First-principles data

At the DFT-r2SCAN level, a neutral platinum vacancy (site 1 of 4) in Ca2HfPt7P3 (calcium hafnium platinum phosphide) [I-4m2] (26-site supercell) shows a density of states within about 0.4 eV of the Fermi level of 0.312 states/eV per atom.